Task: estimate the DFT-LDA result for the (010) face of ordered GaAs0.5P0.5 [Cm] (film 11.7 angstroms in thickness).
Answer: VBM depth below vacuum 5.39 eV